Q: What does PW6B95-D3(BJ)//ωB97X-D3(BJ) give for the reactant complex of the gas-phase oxidative addition Ru(chd)(CO)2 + NH3 → RuH(NH2)(chd)(CO)2 (singlet; chd: 1,3-cyclohexadiene) (remark: not checked against measurements)?
A: The enthalpy change from the free reactants at 298 K is -87.0 kJ mol⁻¹.